{"compound": "In₄Al₂P₅As", "space_group": "Pm", "method": "RPBE", "hole eff. mass (directional harmonic avg.) [m_e]": 0.380}
{"compound": "PbTiO3", "space_group": "Amm2", "system": "on the lattice of PbZrO3", "method": "GLLB-SC", "hole eff. mass (directional harmonic avg.) [m_e]": 0.822}